Simulation summary

According to optPBE-vdW, w-BN (P63mc) (+2.25% shear strain between [1-100] and [11-20]) has a lowest ω_opt(Γ) (< 0 if imaginary) of 472.6 cm⁻¹.
At the HSE06 level, SnZrSi2O7 (C2) shows a heat of formation of -2.72 eV per atom.